First-principles data

rhombohedral La2SbBi (R-3m, No. 166) / PET-OMat-S (machine-learned potential) / minimum optical phonon frequency ω_min at the Γ point (imaginary modes negative): 83.11 cm^-1
monoclinic AuCu2Sn3 (C2/m, No. 12) / DFT-PBEsol / minimum optical phonon frequency ω_min at the Γ point (imaginary modes negative): 33.16 cm^-1
orthorhombic HfNiSi2 (Pmn21, No. 31) / MACE-MPA-0 (machine-learned potential) / minimum optical phonon frequency ω_min at the Γ point (imaginary modes negative): 83.15 cm^-1
ZrSnS4 (P2/m) / PET-MAD-S 1.6+D3(BJ) (machine-learned potential) / minimum optical phonon frequency ω_min at the Γ point (imaginary modes negative): 61.37 cm^-1
rhombohedral InGa4P5 (R3m, No. 160) / MACE-MPA-0 (machine-learned potential) / minimum optical phonon frequency ω_min at the Γ point (imaginary modes negative): 48.64 cm^-1
monoclinic WMoS2Se2 (Pm, No. 6) / SevenNet-l3i5+D3(BJ) (machine-learned potential) / minimum optical phonon frequency ω_min at the Γ point (imaginary modes negative): 17.18 cm^-1
Hf3NbC4 (R-3m) / PET-OMat-S (machine-learned potential) / minimum optical phonon frequency ω_min at the Γ point (imaginary modes negative): 99.19 cm^-1
BaMg2Tl (Fm-3m) / PET-OMat-S (machine-learned potential) / minimum optical phonon frequency ω_min at the Γ point (imaginary modes negative): 62.24 cm^-1
tetragonal TiCuAl2 (P4/mmm, No. 123) / PET-MAD-S 1.6 (machine-learned potential) / minimum optical phonon frequency ω_min at the Γ point (imaginary modes negative): 166.9 cm^-1
tetragonal TiRhCoAl (P4mm, No. 99) / MACE-MPA-0 (machine-learned potential) / minimum optical phonon frequency ω_min at the Γ point (imaginary modes negative): 145.3 cm^-1
monoclinic Ga5P4As (Cm, No. 8) / MACE-MPA-0+D3(BJ) (machine-learned potential) / minimum optical phonon frequency ω_min at the Γ point (imaginary modes negative): 76.56 cm^-1
trigonal HfTi2C3 (P-3m1, No. 164) / DFT-PBE / minimum optical phonon frequency ω_min at the Γ point (imaginary modes negative): 160.4 cm^-1
trigonal Hf3CN2 (P-3m1, No. 164) / DFT-PBE / minimum optical phonon frequency ω_min at the Γ point (imaginary modes negative): 99.02 cm^-1
hexagonal Ti2NCl (P-6m2, No. 187) / PET-OMAD-S (machine-learned potential) / minimum optical phonon frequency ω_min at the Γ point (imaginary modes negative): 213.2 cm^-1
WMo2Si6 (C222) / PET-OMAD-S+D3(BJ) (machine-learned potential) / minimum optical phonon frequency ω_min at the Γ point (imaginary modes negative): 166.1 cm^-1
Au2AgSn (P-6m2) / PET-OMat-S (machine-learned potential) / minimum optical phonon frequency ω_min at the Γ point (imaginary modes negative): 69.37 cm^-1